Q: What does PET-MAD-S 1.6 (machine-learned potential) give for Na3RbK2Bi2 (P3m1, no. 156)?
A: The V/N is 39.6 A^3/atom.

Task: estimate the r2SCAN meta-GGA result for Cd3Hg2ZnTe6 (Cm, no. 8) (under biaxial strain of -1.5% in the (001) plane).
Answer: V/N 33.6 A^3/atom